Q: What does RPBE//rev-vdW-DF2 give for Rh–hfac bond cleavage on Rh(100) (Rh(hfac)(CO)* → Rh(CO)* + hfac*) (hfac: hexafluoroacetylacetonate) (remark: this method puts whole depositions too far uphill)?
A: The ΔE of reaction with adsorbates at infinite separation is 0.27 eV.

Q: What does rev-vdW-DF2 give for Hf(NH2)I3* → HfI3* + NH2* on Hf/N-terminated HfN(100) (remark: this method puts whole depositions too far uphill)?
A: The ΔE of reaction with adsorbates at infinite separation is 1.33 eV.

Task: estimate the r2SCAN+rVV10 result for the reaction O-H* + O-Zr(C5H5)(NMe2)2* → (O)2Zr(C5H5)(NMe2)* + HNMe2 (later ligand exchange; following O-H* + ZrCp(NMe2)3 → O-Zr(C5H5)(NMe2)2* + HNMe2; the grafted Zr is bonded to one O and one OH of the surface) on hydroxylated hexagonal La2O3(0001) surface with 10.0 OH/nm² (1.20 nm² surface cell) (remark: not checked against measurements).
Answer: energy change of reaction to the separated products at the most favorable site identified -0.08 eV

Q: What does rev-vdW-DF2 on r2SCAN+rVV10 geometries give for the reaction P-O + HBr → P-Br + H-O of one molecule with one P-O bond in Si32P4O74 supercell representing PSG with Si/P = 8 (attack on the P of an PO4 unit at one 1.6 Å bond chosen for a low saddle point, leaving O shared by 2 P with a bridging angle of 133°) (remark: the same calculation in r2SCAN+rVV10 missed its lab check on reaction energies; the glass is a bond-switching model)?
A: The ΔE_rxn (vs. free molecule + empty glass, negative = favourable) is 0.87 eV.

Task: estimate the RPBE//rev-vdW-DF2 result for the dissociation of adsorbed CH3NH2 into adsorbed CH2NH2 and H on the Si/Ti-terminated Ti5Si3(0001) surface (remark: not checked against measurements; the program warned about an electronic state).
Answer: ΔE of reaction with adsorbates at infinite separation -1.28 eV

Q: What does r2SCAN+rVV10 give for the reaction O-Hf(OiPr)3* → O-HfH(OiPr)2* + Me2C=O (β-hydride elimination; following O-H* + Hf(OiPr)4 → O-Hf(OiPr)3* + iPrOH; the grafted Hf is bonded to one O and one OH of the surface) on low-cristobalite SiO2(101) carrying 4.9 single (Q³) SiOH groups per 100 Å² (1.63 nm² supercell) (remark: not checked against measurements)?
A: The energy of the separated products relative to the initial state is 2.77 eV, the energy change to the adsorbed products, before desorption is 1.66 eV and the energy cost of releasing the product molecule from the surface into the gas phase is 1.11 eV.

Q: What does optB88-vdW//rev-vdW-DF2 give for the reaction AlH2(dmap)* → AlH(dmap)* + H* on Al/Cu-terminated θ-CuAl2(101) (dmap: 1-dimethylamino-2-propoxide) (remark: this method puts whole depositions too far uphill; a bond is so stretched that an adsorbate may be little more than its pieces)?
A: The ΔE of reaction with adsorbates at infinite separation is -0.35 eV.

Task: estimate the RPBE//r2SCAN+rVV10 result for the etch step *NH2 + *NH → *N + NH3(g) (NH3 forming from NH2 and a neighbouring NH; once the site has reacted with 3 HF) on adsorbate-free ZrN(100) (1.36 nm² surface cell) (remark: not checked against measurements; its electronic state is in doubt; other bonds change too; the initial surface may have a lower form).
Answer: ΔE of reaction to fully separated products, at the best site located 0.24 eV